{"formula": "Zr3IrN", "sg": "Cmcm", "xc": "GGA-PBEsol", "density of states within about 0.4 eV of the Fermi level [states/eV per atom]": 0.619}